DFT results

r²SCAN+rVV10 run on a-Si₃N₄ slab carrying 4.3 F and 4.3 NH per nm² of surface, etch step (*N)2(*NH)SiF + H2O(g) → (*N)(*NH)SiF(OH) + *NH (H2O breaking the Si-N back bond (to *N)), at the silicon atom that originally has one 1.59 Å Si-F bond and 1.69, 1.80 and 1.84 Å Si-N bonds, losing the 1.84 Å bond, 1.16 nm² per cell (remark: one patch of a glass that a learned potential made; one site of one small amorphous model; the surface is metastable, as it has a lower form) finished: Si-O distance at the transition state (a bond that the reaction forms) = 1.99 Å, N-H distance at the transition state (a bond that the reaction forms) = 2.27 Å, scissile O–H bond length in the transition structure = 0.98 Å, scissile Si–N bond length in the transition structure = 2.10 Å